Simulation summary

rev-vdW-DF2 predicts that Pt in place of one Ta atom 4.0 Å below the Al-terminated Al3Ta(110) surface (remark: this method missed its lab check on pure metals) has a substitution energy (Pt taken from solid Pt, Ta returned to solid Ta) of -0.29 eV.
ωB97M-V/SMD//B3LYP-D4 gives water attack on Si(OH)3-H with Si–H bond rupture in aqueous media (+3 explicit H2O, pure H2O, associative) (remark: this method missed its lab check) a Gibbs energy barrier at 25 °C (largest rise from the reactants or any minimum reached first) of 105.9 kJ/mol and a log10 of the Eyring rate per bond in s⁻¹ (25 °C, in pure water) of -5.8.
ωB97M-V//ωB97X-D3(BJ) gives gaseous Se(NHMe)2 (name: bis(methylamido)selenium) a Se 4p share of the orbital emptied by vertical ionization of 74 %, a N 2p share of the orbital emptied by vertical ionization of 17 %, a H 1s share of the orbital emptied by vertical ionization of 6 % and a root-mean-square radius of the orbital emptied by vertical ionization of 1.7 Å.
ωB97M-V//ωB97X-D3(BJ) predicts that the gas-phase reaction MoOF4 + SiF(OH)(OSiH3)2 → Mo(OSiF(OSiH3)2)(OH)F4 (second reactant: a molecular model of a silanol beside a fluoride; surface modeled: silica) has a Eckart tunneling factor at the highest transition state (100 °C) of 4.2, a Eckart tunneling factor at the highest transition state (200 °C) of 2.3, a Eckart tunneling factor at the highest transition state (300 °C) of 1.7 and a Eckart tunneling factor at the highest transition state (400 °C) of 1.5.
r2SCAN + Landauer transport gives Cu at the Σ19 (116)[1-10] symmetric tilt grain boundary in bcc Mo (substituting for Mo, 1.63 solute atoms per nm²) (remark: this method missed its lab check on pure metals' clean boundaries; may not be converged) a specific resistance added to the clean boundary's of -0.049 fΩ m², a specific resistance of 0.801 fΩ m², a mean electron reflection probability of 49.7 % and a Landauer conductance per area of 0.6203 ×10¹⁵ S/m².
HSE06 on r2SCAN+rVV10 geometries gives an unsupported 6-cation-layer HfO2 (100) slab cleaved from the antipolar Pbca phase (hkl in the 10.0 × 5.2 × 5.0 Å cell setting, 1 HCl/26 Å² adsorbed on each face) (remark: not checked against measurements; sensitive to the arrangement of H) a magnitude of the difference between its faces' vacuum levels of 0.00 eV and a change in ionisation energy from the bare film (from the bulk band edge, mean of both faces) of 0.72 eV.
transition-state theory on r2SCAN+rVV10 (no better than guessing on published processes) gives the initial uptake of dicarbonyl(cyclopentadienyl)(ethyl)ruthenium with no inhibitor on TiN(111) with a full O layer on the sites of the next N layer and one third of the O terminated by H, versus amorphous SiO2 (4.1 OH/nm²) (10 Pa precursor partial pressure) (remark: this method missed its lab check on sticking probabilities; first steps on ideal surfaces, not a film's selectivity; one patch of a glass that a learned potential made; the slab has a lower form; this approach missed its lab check on selectivity; uptake on SiO2 is rough; uptake on oxidised TiN is rough) a log10 of the uptake rate on oxidised TiN over that on SiO2 (150 °C) of -9.4, a log10 of the uptake rate on oxidised TiN over that on SiO2 (250 °C) of -7.9 and a log10 of the uptake rate on oxidised TiN over that on SiO2 (350 °C) of -6.9.
ωB97X-D3(BJ) gives gaseous HfCl3(NH2)⁺ (doublet, cation of: amidotrichlorohafnium) a zero-point energy of 0.744 eV, a lowest harmonic wavenumber of 61 cm-1 and a highest harmonic wavenumber of 3520 cm-1.
PBEsol + transition-state theory with r2SCAN vibrations gives Al on Cu's site paired with one Cu vacancy in CuAl2 in I4/mcm (remark: the same calculation in r2SCAN missed its lab check on diffusion in compounds) a log10 of the defect's own diffusion coefficient in cm²/s at 300 °C (along c) of -10.1.
scalar-relativistic r2SCAN predicts that an isolated neutral Cr–As atom pair (lowest electronic state found, relative to the separated-atom limit) (remark: not checked against measurements) has an interaction energy (0.6 Å apart) of 711.9 eV, an interaction energy (0.7 Å apart) of 428.7 eV, an interaction energy (0.8 Å apart) of 267.7 eV, an interaction energy (0.9 Å apart) of 167.8 eV, an interaction energy (1 Å apart) of 105.6 eV and an interaction energy (1.1 Å apart) of 66.79 eV.
ωB97M-V/SMD//B3LYP-D4 gives the wet-etch step in which aqueous OH⁻ breaks the Hf-O bond of the HfO2 cluster model Hf(OH)3-OHf(OH)3 (1 further explicit water, etchant at 1 mol/L, hydrolysis) (remark: this method missed its lab check; the metal has fewer neighbors than in many solids, so may react far more easily than its film; the metal may hold too few waters; with so few waters the separated reactants lie too high, so the etchant seems too reactive; ωB97M-V's barriers on metals are below measured ones; forms with a further bridge, which can be much lower, were left out) a gas-phase electronic part of the Gibbs energy barrier at 25 °C of 41.5 kJ/mol, a continuum solvation part of the Gibbs energy barrier at 25 °C of 16.6 kJ/mol, a zero-point part of the Gibbs energy barrier at 25 °C of -1.2 kJ/mol, a thermal enthalpy part of the Gibbs energy barrier at 25 °C of -3.0 kJ/mol and an entropic (-TΔS) part of the Gibbs energy barrier at 25 °C of 5.5 kJ/mol.
r2SCAN predicts that the point defect H_i in tetragonal TiSrO3 (net charge +1 e) has a Bader charge of O (one atom 4.0 Å from the defect's centre) of -1.27 e.
r2SCAN+rVV10 gives polar orthorhombic (Pca21) HfO2 with In on 6.25% of the cation sites and compensating vacancies on 1.56% of the O sites ((001) film at -2% biaxial strain, one quasi-random Hf30In2O63 cell, single domain, axis 1 the long one and 3 along the polarization as counted from fluorite) (remark: not checked against measurements) a piezoelectric constant d33,f of a clamped film (along its normal) of -1.50 pm/V.
RPBE gives the point defect Cr_Cu in fcc Cu (remark: the same calculation in PBEsol missed its lab check) a relaxation volume of 3.5 Å³, a slope of the formation energy with tensile biaxial strain in the (111) plane of -35 meV/% and a slope of the formation energy with tensile strain under uniaxial stress along [100] of -5 meV/%.
ωB97M-V//ωB97X-D3(BJ) gives gaseous ZnEt(SiMe3) (name: ethyl(trimethylsilyl)zinc) a C 2p share of the orbital emptied by vertical ionization of 42 %, a Si 3p share of the orbital emptied by vertical ionization of 31 %, a H 1s share of the orbital emptied by vertical ionization of 10 %, a Si 3s share of the orbital emptied by vertical ionization of 5 %, a C 2s share of the orbital emptied by vertical ionization of 4 % and a share of the orbital emptied by vertical ionization that lies outside the free atoms' occupied shells of 7 %.
PBE0-D3(BJ)//ωB97X-D3(BJ) predicts that gaseous CdI2 (name: cadmium diiodide) (remark: not checked against measurements; probably a little low, as the bonds to iodine come out too short) has a vertical electron affinity of 0.74 eV and an anion vertical detachment energy of 2.43 eV.
r2SCAN gives InGaZnO4 (R3m) containing 1.4×10²¹ cm⁻³ of Sn_Ga defects (11.1% of Ga sites) (layered Ga/Zn ordering, periodically repeated neutral impurities, r2SCAN lattice of the pure host crystal, spin-orbit coupling not included) (remark: not checked against measurements) a dopant scattering potential for electrons (rms matrix element times cell volume, between states 0.73 Å⁻¹ apart and 1.51 eV from the band edge) of 120 eV Å³.
r2SCAN with HSE06 band edges predicts that the point defect S_C in cubic diamond (C) has a highest stable charge of 2 e and a lowest stable charge of -1 e.
RPBE//rev-vdW-DF2 predicts that the elementary step RuCl(CO)2* → Ru(CO)2* + Cl* on the Ru/Si-terminated (110) surface of RuSi in the CsCl structure type (remark: the saddle is mainly another motion than the bond's breaking) has an activation barrier from the adsorbed reactant of 0.40 eV.
CCSD(T) with measured sublimation enthalpies and rev-vdW-DF2's formation energy of the solid predicts that the reaction 3 Al(CH3CH(CH2)CH3)3(g) + Ti(N(CH3)2)4(g) → Al3Ti(s) + 9 CH3C(CH2)CH3(g) + 4 CH3NCH2(g) + 13/2 H2(g) has a reaction enthalpy at 298 K of 10.04 eV.
HSE06 gives the point defect H_i in diamond cubic Si (minimum-energy configuration at every charge state) a transition level above the valence band top at a hydrostatic volume change of -1.5% (+1/-1) of 0.740 eV, a transition level above the valence band top at a hydrostatic volume change of +1.5% (+1/-1) of 0.823 eV, a transition level above the valence band top at -2% biaxial strain in the (001) plane in the most favourable orientation (+1/-1) of 0.612 eV, a transition level above the valence band top at +2% biaxial strain in the (001) plane in the most favourable orientation (+1/-1) of 0.679 eV, a transition level above the valence band top at -1% strain under uniaxial stress along [110] in the most favourable orientation (+1/-1) of 0.696 eV and a transition level above the valence band top at +1% strain under uniaxial stress along [110] in the most favourable orientation (+1/-1) of 0.763 eV.
r2SCAN+rVV10 gives polar orthorhombic (Pca21) Hf0.5Zr0.5O2 with La on 6.25% of the cation sites and Ta on 6.25% of the cation sites (stress-free, one quasi-random Hf14Zr14La2Ta2O64 cell, uniform polarization reversal with the polar and spacer layers swapping roles) a mean travel of the anions relative to the cations of 0.563 Å and an effective charge of an anion over its travel of -1.96 e.
PBE0-D3(BJ)//ωB97X-D3(BJ) gives the gas-phase dissociative electron attachment e⁻ + Zn(Me-amd)2 → Zn(Me-amd) + Me-amd⁻ (Me-amd: N,N'-dimethylacetamidinato) (remark: not checked against measurements) a thermochemical threshold energy at 0 K of 2.00 eV.
ωB97X-D3(BJ) predicts that gaseous MoHCl2 (name: dichlorohydridomolybdenum) has a harmonic wavenumber (mode 1 of 6 in ascending order) of 86 cm-1, a harmonic wavenumber (mode 2 of 6 in ascending order) of 160 cm-1, a harmonic wavenumber (mode 3 of 6 in ascending order) of 406 cm-1, a harmonic wavenumber (mode 4 of 6 in ascending order) of 418 cm-1, a harmonic wavenumber (mode 5 of 6 in ascending order) of 554 cm-1 and a harmonic wavenumber (mode 6 of 6 in ascending order) of 1951 cm-1.
rev-vdW-DF2//r2SCAN+rVV10 predicts that the reaction O-[C5H13O2Si]* + MoO2Cl2 → O-MoO2Cl* + [C5H13O2Si]Cl at a full inhibitor layer of trimethoxy(propyl)silane (bound by Si(nPr)(OMe)3 + H* → SiC5H13O2* + CH4O; 1.6 per nm²), less one molecule per cell, on amorphous Ta2O5 with 4.7 OH per 100 Å² of surface (1.27 nm² supercell) (remark: not checked against measurements; an unconfirmed saddle; one patch of a glass that a learned potential made; the slab has a lower form) has a transition-state energy (relative to the separated reactants) of 0.98 eV and an activation barrier (from the adsorbed state) of 1.96 eV.
rev-vdW-DF2 gives the CHC* → CH* + C* step on silicon-terminated C54-TiSi2(111) (remark: the surface itself rearranges) a C-C distance in the transition state (breaking bond) of 2.11 Å, a magnitude of the transition state's imaginary frequency (rigid slab) of 258 cm-1, a net Bader charge on the adsorbate in the transition state of -3.26 e and a zero-point correction to the forward barrier of -0.05 eV.
r2SCAN gives cleavage on the (11-20) plane of LiTaO3 in R3c (LiNbO3-type structure) (remark: this method missed its lab check; may depend on the slab's thickness; the slab may have begun to change phase, so it may depend on the thickness; leaves out plastic flow and lattice trapping) a Griffith mode-I fracture toughness (lowest over the crack front's directions) of 0.81 MPa m^0.5 and a Griffith mode-I fracture toughness (highest over the crack front's directions) of 0.83 MPa m^0.5.
RPBE gives interstitial C at the Σ3 (112)[1-10] symmetric tilt grain boundary in fluorite CoSi2 (1.04 nm² per solute atom) (remark: not checked against measurements; the fracture surfaces are metastable) a Rice-Wang change in the work of separation per solute atom (negative if embrittling) (solute at its most stable site on either fracture surface) of -1.04 eV.
r2SCAN+rVV10//rev-vdW-DF2 predicts that SiClN(C(CH3)(NCH3))(CH3) adsorbed on Co/Si-terminated CoSi(100) (remark: the same calculation in rev-vdW-DF2 missed its lab check; the slab's lower magnetic state isn't used) has a formation energy (against CH4(g), NH3(g), SiH4(g), HCl(g) and H2(g)) of 1.54 eV.
optB88-vdW//rev-vdW-DF2 predicts that adsorbed HCO on W(110) (remark: the same calculation in rev-vdW-DF2 missed its lab check) has a formation energy (against CH4(g), H2O(g) and H2(g)) of 0.00 eV.
r2SCAN + defect scattering theory gives the point defect V_Si in NbSi2 (niobium silicide) in #180 (remark: not checked against measurements) a residual resistivity in the dilute limit (averaged over directions) of 54.1 μΩ cm per at.%, a residual resistivity in the dilute limit (along a) of 62.3 μΩ cm per at.% and a residual resistivity in the dilute limit (along c) of 37.5 μΩ cm per at.%.
r2SCAN gives interstitial S at the asymmetric 70° grain boundary (10 -6 -4 1)/(8 -6 -2 -9) in hcp Ru (site ranked 11 of 76 from the most stable by a learned potential, 0.99 solute atoms per nm²) (remark: not checked against measurements) a segregation energy from its most stable site in bulk Ru (negative if bound) of -2.63 eV.